Calculated properties

Li2MgSb (#194); HSE06; calculated band gap 0.00 eV
cubic perovskite potassium tin triiodide (#221); r2SCAN; calculated band gap 0.37 eV
La2FeAlO6 (#225); PBE; net moment 0.49 μB/atom
KNaNiF5 (#12); r2SCAN; net moment 0.00 μB/atom
CoCuIn2 (#123); SevenNet-0 (machine-learned potential) (remark: not the ground state; doubtful: it relaxed to a cell whose proportions differ from the given one's by over 8%); bulk modulus 112 GPa
NbMoReWS8 (#25); PET-OMat-S (machine-learned potential) (remark: doubtful: it includes the strain energy of another functional's geometry); energy of formation -0.76 eV/atom
SrMgOS (#160), at 8 GPa; PBEsol; hole mass (harmonic mean over directions) 0.613 m_e
CuAuO2 (R-3m); PBE; volume 14.7 Å³/atom